Simulation summary

ωB97M-V/SMD//B3LYP-D4 run on aqueous-phase Si–H bond breaking induced by the HF2⁻ ion in the Si native-oxide model cluster Si(OSiH3)2(SiH3)–H, 3 additional explicit H₂O, etchant at 1 mol L⁻¹, associative reaction path (remark: this method missed its lab check; the change with temperature is unreliable; a lower path may exist) finished: activation free energy at 80 °C (largest rise from the reactants or any earlier minimum) = 104.1 kJ/mol, decadic logarithm of the Eyring–Polanyi rate per bond in s⁻¹ at 80 °C with etchant at 1 mol dm⁻³ = -2.5
ωB97M-V/SMD//B3LYP-D4 run on H3PO4 attack on a SiH2(GeH3)-GeH3 cluster representing SiGe with Si–Ge bond rupture in aqueous medium, extra explicit H2O: 3, etchant: 1 mol/L, pathway: direct, no adduct (remark: this method missed its lab check; the change with temperature is unreliable; ωB97M-V's barriers for Ge and SiGe are far above those from measured etch rates) finished: activation free energy at 80 °C (largest rise from the reactants or any earlier minimum) = 124.8 kJ/mol, decadic logarithm of the Eyring–Polanyi rate per bond in s⁻¹ at 80 °C with etchant at 1 mol dm⁻³ = -5.6, activation free energy at 160 °C (largest rise from the reactants or any earlier minimum) = 140.3 kJ/mol, decadic logarithm of the Eyring–Polanyi rate per bond in s⁻¹ at 160 °C with etchant at 1 mol dm⁻³ = -4.0
ωB97M-V/SMD//B3LYP-D4 run on Si-N bond scission by aqueous HF in Si(NH2)F2-NH2 (a model cluster for Si3N4), 3 additional explicit H₂O, etchant at 1 mol L⁻¹, associative reaction path (remark: this method missed its lab check; the change with temperature is unreliable; ωB97M-V's Si-N barriers are far below those from measured etch rates) finished: activation free energy at 80 °C (largest rise from the reactants or any earlier minimum) = 52.0 kJ/mol, decadic logarithm of the Eyring–Polanyi rate per bond in s⁻¹ at 80 °C with etchant at 1 mol dm⁻³ = 5.2
ωB97M-V/SMD//B3LYP-D4 run on the aqueous cleavage of the Sc-N bond of Sc(OH)2(H2O)-NHSc(OH)2(H2O) (a cluster model of ScN) by HF with H3O⁺, 3 further explicit waters, etchant at 1 mol/L, its parts already together, a path on which the metal first binds the new group (remark: this method missed its lab check; the change with temperature is unreliable; rough, as its top isn't a saddle; the metal has fewer neighbors than in many solids, so may react far more easily than its film; the metal may hold too few waters; ωB97M-V's barriers on metals are below measured ones; forms with a further bridge, which can be much lower, were left out) finished: activation free energy at 80 °C (largest rise from the reactants or any earlier minimum) = 68.8 kJ/mol, log10(k_Eyring/s⁻¹) per bond at 80 °C with 1 mol/L pre-associated etchant = 2.7
ωB97M-V/SMD//B3LYP-D4 run on aqueous-phase scission of the silicon–nitrogen bond in Si(NH2)3-N(CH3)2 (a molecular model for SiCN) by the F⁻ ion, 3 additional explicit H₂O, etchant at 1 mol L⁻¹, associative reaction path (remark: this method missed its lab check; the change with temperature is unreliable; ωB97M-V's Si-N barriers are far below those from measured etch rates) finished: activation free energy at 80 °C (largest rise from the reactants or any earlier minimum) = 83.0 kJ/mol, decadic logarithm of the Eyring–Polanyi rate per bond in s⁻¹ at 80 °C with etchant at 1 mol dm⁻³ = 0.6
ωB97M-V/SMD//B3LYP-D4 run on HF attack on a Si(OH)3-NHBH2 cluster representing SiBN with Si–N bond rupture in aqueous medium, 3 additional explicit H₂O, etchant at 1 mol L⁻¹, associative reaction path (remark: this method missed its lab check; the change with temperature is unreliable; ωB97M-V's Si-N barriers are far below those from measured etch rates) finished: activation free energy at 80 °C (largest rise from the reactants or any earlier minimum) = 84.2 kJ/mol, decadic logarithm of the Eyring–Polanyi rate per bond in s⁻¹ at 80 °C with etchant at 1 mol dm⁻³ = 0.4
ωB97M-V/SMD//B3LYP-D4 run on the aqueous cleavage of the Si-N bond of Si(NH2)2F-NHSiH3 (a cluster model of silicon nitride) by acid hydrolysis with H3O⁺, 4 further explicit waters, etchant at 1 mol/L, associative path (remark: this method missed its lab check; the change with temperature is unreliable; probably overstates the barrier, as another protonated group would leave first; ωB97M-V's Si-N barriers are far below those from measured etch rates) finished: activation free energy at 80 °C (largest rise from the reactants or any earlier minimum) = 33.7 kJ/mol, decadic logarithm of the Eyring–Polanyi rate per bond in s⁻¹ at 80 °C with etchant at 1 mol dm⁻³ = 7.9, activation free energy at 160 °C (largest rise from the reactants or any earlier minimum) = 38.1 kJ/mol, decadic logarithm of the Eyring–Polanyi rate per bond in s⁻¹ at 160 °C with etchant at 1 mol dm⁻³ = 8.4
ωB97M-V/SMD//B3LYP-D4 run on the aqueous cleavage of the Ga-O bond of Ga(OH)2(H2O)-OSn(OH)3 (a cluster model of an oxide of In, Ga, Zn or Sn, such as IGZO or ITO) by H2O2 (keeping its O-O bond), 3 further explicit waters, etchant at 1 mol/L, a path on which the metal first binds the new group (remark: this method missed its lab check; the change with temperature is unreliable; the metal has fewer neighbors than in many solids, so may react far more easily than its film; the metal may hold too few waters; ωB97M-V's barriers on metals are below measured ones; forms with a further bridge, which can be much lower, were left out) finished: activation free energy at 80 °C (largest rise from the reactants or any earlier minimum) = 60.0 kJ/mol, decadic logarithm of the Eyring–Polanyi rate per bond in s⁻¹ at 80 °C with etchant at 1 mol dm⁻³ = 4.0
ωB97M-V/SMD//B3LYP-D4 run on B-O hydrolysis step in the dissolution of borosilicate glass by liquid water (cluster model B(OH)F-OSi(OH)3), associative mechanism, in pure water, 3 extra water molecules treated explicitly (remark: this method missed its lab check; the change with temperature is unreliable) finished: activation free energy at 80 °C (largest rise from the reactants or any earlier minimum) = 39.0 kJ/mol, per-bond log10 TST rate (rate in s⁻¹) in water alone at T = 80 °C = 7.1, activation free energy at 160 °C (largest rise from the reactants or any earlier minimum) = 53.6 kJ/mol, per-bond log10 TST rate (rate in s⁻¹) in water alone at T = 160 °C = 6.5
ωB97M-V/SMD//B3LYP-D4 run on aqueous Si(OH)3-H + HF2⁻ reaction (Si-H bond broken), 3 additional explicit H₂O, etchant at 1 mol L⁻¹, associative reaction path (remark: this method missed its lab check; the change with temperature is unreliable) finished: activation free energy at 80 °C (largest rise from the reactants or any earlier minimum) = 66.6 kJ/mol, decadic logarithm of the Eyring–Polanyi rate per bond in s⁻¹ at 80 °C with etchant at 1 mol dm⁻³ = 3.0
ωB97M-V/SMD//B3LYP-D4 run on Si–O bond cleavage by aqueous HF2⁻ in the low-k organosilicate cluster model Si(CH3)(OH)2-OSiH3, 3 additional explicit H₂O, etchant at 1 mol L⁻¹, associative reaction path (remark: this method missed its lab check; the change with temperature is unreliable) finished: activation free energy at 80 °C (largest rise from the reactants or any earlier minimum) = 68.6 kJ/mol, decadic logarithm of the Eyring–Polanyi rate per bond in s⁻¹ at 80 °C with etchant at 1 mol dm⁻³ = 2.7
ωB97M-V/SMD//B3LYP-D4 run on the aqueous cleavage of the Si-N bond of Si(NHSiH3)(NH2)2-NH2 (a cluster model of silicon nitride) by HF, 3 further explicit waters, etchant at 1 mol/L, associative path (remark: this method missed its lab check; the change with temperature is unreliable; ωB97M-V's Si-N barriers are far below those from measured etch rates) finished: activation free energy at 80 °C (largest rise from the reactants or any earlier minimum) = 17.1 kJ/mol, decadic logarithm of the Eyring–Polanyi rate per bond in s⁻¹ at 80 °C with etchant at 1 mol dm⁻³ = 10.3
ωB97M-V/SMD//B3LYP-D4 run on NH3-promoted Si–N hydrolysis of the silicon nitride model cluster Si(NH2)2F-NHSiH3 in water, 3 additional explicit H₂O, etchant at 1 mol L⁻¹, associative reaction path (remark: this method missed its lab check; the change with temperature is unreliable; probably overstates the barrier, as another protonated group would leave first; another path, with a much lower barrier, may be taken instead; ωB97M-V's Si-N barriers are far below those from measured etch rates) finished: activation free energy at 80 °C (largest rise from the reactants or any earlier minimum) = 60.2 kJ/mol, decadic logarithm of the Eyring–Polanyi rate per bond in s⁻¹ at 80 °C with etchant at 1 mol dm⁻³ = 4.0
ωB97M-V/SMD//B3LYP-D4 run on aqueous cleavage of the Si-O bond of SiF3-OPO(OH)2 (a cluster model of phosphosilicate glass) by water (helped by H3PO4), 3 additional explicit H₂O, etchant at 1 mol L⁻¹, associative reaction path (remark: this method missed its lab check; the change with temperature is unreliable) finished: activation free energy at 80 °C (largest rise from the reactants or any earlier minimum) = 25.0 kJ/mol, decadic logarithm of the Eyring–Polanyi rate per bond in s⁻¹ at 80 °C with etchant at 1 mol dm⁻³ = 9.2, activation free energy at 160 °C (largest rise from the reactants or any earlier minimum) = 35.5 kJ/mol, decadic logarithm of the Eyring–Polanyi rate per bond in s⁻¹ at 160 °C with etchant at 1 mol dm⁻³ = 8.7
ωB97M-V/SMD//B3LYP-D4 run on aqueous Si-Si bond oxidation by H2O2 with added NH3 in the Si(SiH3)(OH)2-SiH3 cluster used to model silicon, 3 more explicit waters, c(etchant) = 1 mol/L, etchant preassembled, oxidation in multiple steps (remark: this method missed its lab check; the change with temperature is unreliable) finished: activation free energy at 80 °C (largest rise from the reactants or any earlier minimum) = 61.8 kJ/mol, log10(k_Eyring/s⁻¹) per bond at 80 °C with 1 mol/L pre-associated etchant = 3.7
ωB97M-V/SMD//B3LYP-D4 run on the aqueous cleavage of the Si-N bond of Si(NH2)3-N(SiH3)2 (a cluster model of silicon nitride) by water, 3 further explicit waters, in pure water, associative path (remark: this method missed its lab check; the change with temperature is unreliable; probably overstates the barrier, as another protonated group would leave first; ωB97M-V's Si-N barriers are far below those from measured etch rates) finished: Gibbs free energy barrier at 80 °C (largest rise from the reactants or any preceding minimum, including off-path minima) = 93.2 kJ/mol, per-bond log10 TST rate (rate in s⁻¹) in water alone at T = 80 °C = -0.9, Gibbs free energy barrier at 160 °C (largest rise from the reactants or any preceding minimum, including off-path minima) = 107.3 kJ/mol, per-bond log10 TST rate (rate in s⁻¹) in water alone at T = 160 °C = 0.0
ωB97M-V/SMD//B3LYP-D4 run on oxidation of the Si-Si bond in the silicon cluster model Si(OH)3-SiH3 by H2O2 in aqueous solution, additional explicit waters: none, etchant: 1 mol/L, oxidation mechanism: stepwise (remark: this method missed its lab check; the change with temperature is unreliable) finished: activation free energy at 80 °C (largest rise from the reactants or any earlier minimum) = 130.5 kJ/mol, decadic logarithm of the Eyring–Polanyi rate per bond in s⁻¹ at 80 °C with etchant at 1 mol dm⁻³ = -6.4
ωB97M-V/SMD//B3LYP-D4 run on HF-induced Si–O bond scission in Si(CH3)3–OSiH3 (low-k OSG cluster model) in water, 3 additional explicit H₂O, etchant at 1 mol L⁻¹, associative reaction path (remark: this method missed its lab check; the change with temperature is unreliable) finished: activation free energy at 80 °C (largest rise from the reactants or any earlier minimum) = 116.8 kJ/mol, decadic logarithm of the Eyring–Polanyi rate per bond in s⁻¹ at 80 °C with etchant at 1 mol dm⁻³ = -4.4
ωB97M-V/SMD//B3LYP-D4 run on the aqueous cleavage of the Si-N bond of Si(NH2)3-NHSiH3 (a cluster model of silicon nitride) by water (helped by HF), 3 further explicit waters, etchant at 1 mol/L, associative path (remark: this method missed its lab check; the change with temperature is unreliable; ωB97M-V's Si-N barriers are far below those from measured etch rates) finished: activation free energy at 80 °C (largest rise from the reactants or any earlier minimum) = 37.6 kJ/mol, decadic logarithm of the Eyring–Polanyi rate per bond in s⁻¹ at 80 °C with etchant at 1 mol dm⁻³ = 7.3
ωB97M-V/SMD//B3LYP-D4 run on rupture of the Si–Ge bond of SiH2(GeH3)-GeH3 (a molecular model of SiGe) by F⁻-assisted water attack in aqueous medium, extra explicit H2O: 3, etchant: 1 mol/L, pathway: direct, no adduct (remark: this method missed its lab check; the change with temperature is unreliable; ωB97M-V's barriers for Ge and SiGe are far above those from measured etch rates) finished: activation free energy at 80 °C (largest rise from the reactants or any earlier minimum) = 99.3 kJ/mol, decadic logarithm of the Eyring–Polanyi rate per bond in s⁻¹ at 80 °C with etchant at 1 mol dm⁻³ = -1.8
ωB97M-V/SMD//B3LYP-D4 run on aqueous hydrolysis of the silicon–nitrogen bond by H2O in silicon nitride modeled as the Si(NHSiH3)2(NH2)-NHSiH3 cluster, associative mechanism, in pure water, 3 extra water molecules treated explicitly (remark: this method missed its lab check; the change with temperature is unreliable; ωB97M-V's Si-N barriers are far below those from measured etch rates) finished: activation free energy at 80 °C (largest rise from the reactants or any earlier minimum) = 95.7 kJ/mol, per-bond log10 TST rate (rate in s⁻¹) in water alone at T = 80 °C = -1.3, activation free energy at 160 °C (largest rise from the reactants or any earlier minimum) = 110.3 kJ/mol, per-bond log10 TST rate (rate in s⁻¹) in water alone at T = 160 °C = -0.3
ωB97M-V/SMD//B3LYP-D4 run on reaction of the OH⁻ anion with Si(OH)3–OSi(OH)3 (model compound for SiO2) that cleaves the Si–O linkage in water, 4 additional explicit H₂O, etchant at 1 mol L⁻¹, associative reaction path (remark: this method missed its lab check; the change with temperature is unreliable) finished: activation free energy at 80 °C (largest rise from the reactants or any earlier minimum) = 67.9 kJ/mol, decadic logarithm of the Eyring–Polanyi rate per bond in s⁻¹ at 80 °C with etchant at 1 mol dm⁻³ = 2.8
ωB97M-V/SMD//B3LYP-D4 run on aqueous cleavage of the Zn-O bond of Zn(OH)(H2O)2-OSn(OH)3 (a cluster model of an oxide of In, Ga, Zn or Sn, such as IGZO or ITO) by acid hydrolysis with H3O⁺, 3 extra explicit H2O, [etchant] = 1 M, hydrolysis pathway (remark: this method missed its lab check; the change with temperature is unreliable; a structure keeps a stray imaginary mode; the metal has fewer neighbors than in many solids, so may react far more easily than its film; the metal may hold too few waters; ωB97M-V's barriers on metals are below measured ones; forms with a further bridge, which can be much lower, were left out) finished: activation free energy at 80 °C (largest rise from the reactants or any earlier minimum) = 37.7 kJ/mol, decadic logarithm of the Eyring–Polanyi rate per bond in s⁻¹ at 80 °C with etchant at 1 mol dm⁻³ = 7.3, activation free energy at 160 °C (largest rise from the reactants or any earlier minimum) = 41.4 kJ/mol, decadic logarithm of the Eyring–Polanyi rate per bond in s⁻¹ at 160 °C with etchant at 1 mol dm⁻³ = 8.0
ωB97M-V/SMD//B3LYP-D4 run on the aqueous cleavage of the Sn-O bond of Sn(OH)3-OSn(OH)2CH3 (a cluster model of a tin-oxo resist) by H2O2 (keeping its O-O bond), 3 further explicit waters, etchant at 1 mol/L, a path on which the metal first binds the new group (remark: this method missed its lab check; the change with temperature is unreliable; rough, as its top isn't a saddle; the metal has fewer neighbors than in many solids, so may react far more easily than its film; the metal may hold too few waters; ωB97M-V's barriers on metals are below measured ones; forms with a further bridge, which can be much lower, were left out) finished: activation free energy at 80 °C (largest rise from the reactants or any earlier minimum) = 56.5 kJ/mol, decadic logarithm of the Eyring–Polanyi rate per bond in s⁻¹ at 80 °C with etchant at 1 mol dm⁻³ = 4.5